First-principles data

amorphous In-Ga-O with In:Ga = 1:1, O atom (of a hydroxyl; neighbours Ga at 1.86 Å (which has 4 O), In at 2.14 Å (5 O); H at 1.038 Å; 1.04 Å from the defect) at interstitial H (charge +1; as a hydroxyl; nearest metals Ga at 2.4 Å, In at 2.7 Å, Ga at 2.8 Å, In at 2.9 Å and In at 3.1 Å) by HSE06 ΔSCF on r2SCAN geometries (remark: a learned potential made the glass; includes a lasting rearrangement of the glass; without the cell's charged background, about 0.2 eV higher per unit of positive charge) -> O 1s core-level shift (CLS) from the mean O binding energy in the pristine film 1.06 eV
silicon (100) surface (2×1) whose dimers each carry one hydrogen atom and one OH group, with all the groups on the same side of the row, O atom (in a molecule with no bond to the surface; bonded to H and C; accepting an H bond from O, donating an H bond to O) of intact adsorbed MeOH, adsorbed at an areal density of 0.85/nm² by PBEsol ΔSCF on r2SCAN+rVV10 geometries (remark: not checked against measurements) -> O 1s CLS (ref. O bonded to H and C in MeOH gas) -1.78 eV